Calculated properties

Rh₃In₇ in Im3̄m, (110) facet / r2SCAN / surface energy per unit area 0.90 J m-2
AcCBr in C2/m / r²SCAN+rVV10 / exfoliation energy (E_exf) 12.4 meV/Å²
CaMgSn₂O₆ in R3, (112̄0) facet, against: InP / r²SCAN+rVV10 / IP from the functional used for the slab 7.63 eV / EA (slab functional) 4.58 eV
InSn₂TaO₈ in C2/m / r2SCAN / formation energy per atom -2.22 eV/atom
MgBe₂N₂ in P3̄m1, (0001) facet / r²SCAN+rVV10 / surface energy per unit area 1.67 J m-2
Te defect in 2e14 cm⁻³ doped Si of thickness 1.9 µm / drift-diffusion with capture rates from HSE06-corrected PBE levels and PBE couplings / dark current density (log10) -18.7 A/cm²
Rb₂SeCl₆ in Fm3̄m / r²SCAN+rVV10 / formation energy per atom -1.41 eV/atom
BaZnGe in P6̄m2, (101̄1) facet / PBE / surface energy per unit area 0.64 J m-2
LiEr₂NS₂ in P3̄m1 / r2SCAN (remark: 4f moments left out) / magnetic moment per atom 0.00 μB per atom
Lu2SiI2 in R-3m / r²SCAN+rVV10 / exfoliation energy (E_exf) 13.8 meV/Å²
Cd2As3Cl in C2/c, (110) surface / the study of adsorption in HSE06+D4 (starting from r²SCAN+rVV10's structures) / CO adsorption energy (HSE06+D4) -0.36 eV
LiGaSi₂N₄ in Pm / r2SCAN / magnetic moment per atom 0.00 μB per atom
IF5 in P4 / vdW-DF-cx / magnetic moment per atom 0.00 μB per atom
MgNiGa5 in P4/mmm / r2SCAN / density 6.31 g/cm3 / signed distance to the hull of all other phases (positive above) 68 meV per atom / atomisation energy per atom 3.09 eV/atom / electronic DOS g(EF) 0.30 per eV per atom
YBCl in P3̄m1 / r²SCAN+rVV10 / sliding energy barrier 1.08 meV/Å²
Cs3Bi2Cl9 in P-3m1 / r²SCAN+rVV10 / formation energy per atom -1.79 eV/atom
Cu₃I₂Cl in Pnnm / r²SCAN+rVV10 / volume per atom 23.2 A^3/atom
Li₃AlSiO₅ in Pna2₁ / r2SCAN / magnetic moment per atom 0.00 μB per atom
Cs₂Ag₂SnS₄ in P2/c, element: Ag, temperature: 600, vacancies: 0 / PET-MAD, by classical dynamics (remark: an upper limit) / log10 of the Ag tracer diffusivity (or its upper bound) at 600 K in the defect-free crystal from universal MLIP molecular dynamics -8.08 cm²/s / log10 of the Ag-ion conductivity (or its upper bound) at 600 K in the defect-free crystal from MD with a universal machine-learning potential -3.39 S/cm
Er₂Ni₂I in Cmmm / r2SCAN / formation energy per atom -0.57 eV/atom
BPSe₂S₂ in P4̄ / r²SCAN+rVV10 / bulk elastic modulus 41 GPa
Ba₂IrGa in Pnma / r2SCAN / magnetic moment per atom 0.00 μB per atom
indium monochloride (InCl) in Cmcm, (131) facet / r²SCAN+rVV10 / surface energy per unit area 0.23 J m-2
LaEuRu6B4 in Pmmm / r2SCAN (remark: the magnetic order is undecided) / largest atom-resolved magnetic moment 6.60 μB / saturation magnetisation μ_0M_s 0.39 T / abs((N_↑ − N_↓)/(N_↑ + N_↓)) at EF 24 % / energy by which FM order is favored over the best competing order 3 meV per magnetic atom